We ran TASK on the (10-10) surface of Ga3As2Sb (P31m) (18.5 Å film) and found that its electron affinity is 3.6 eV.